Simulation summary

| formula | symmetry | case | theory | remark | surface energy per unit area [J m-2] |
|---|---|---|---|---|---|
| Li$_2$AuNiO$_4$ | I$\bar{4}$m2 | (100)-oriented surface, 6.5 Å slab | r2SCAN | doubtful: it includes the strain energy of another functional's geometry | 0.49 |